With r²SCAN, we obtain for La in Cu at 500 K a GB segregation free energy of -1.93 eV, a GB segregation energy at the energetically preferred site of -2.42 eV and a lattice volume expansion per solute atom of 22.4 Å³.